H-covered Si(110) (one H on each first-layer Si) after incorporating 4.8 HCl units per nm² of surface, recoil ejection of H from the surface, kick along the outward normal to the H atom, which has 1 H-Si bond to the surface and lies 0.81 Å below the highest atom, 1.25 nm² cell at 0 K, one trajectory after a recoil of 4.299 eV / r2SCAN molecular dynamics / force pulling the H back (at 1.92 fs): 2.13 eV/Å / force pulling the H back (at 4.11 fs): 2.95 eV/Å / force pulling the H back (at 6.99 fs): 1.84 eV/Å / force pulling the H back (at 11.06 fs): 0.72 eV/Å / force pulling the H back (at 18.39 fs): 0.15 eV/Å / force pulling the H back (at 25.87 fs): 0.04 eV/Å